Computed values

amorphous InGaZnO4 (cooled at 3 K/ps), Ga atom (bonded to 4 O; to 5 O without the defect; 2.53 Å from the defect) at an O vacancy (charge +2; the missing O was bonded to 1 In, 2 Ga and 1 Zn; nearest metals In at 2.2 Å, Zn at 2.4 Å, Ga at 2.5 Å, Ga at 2.8 Å and In at 3.1 Å)
functional: DFT-r2SCAN
remark: such values missed their lab check; a learned potential made the glass
NQCC C_Q for Ga-71: 17.9 MHz
asymmetry parameter η of the electric field gradient tensor: 0.27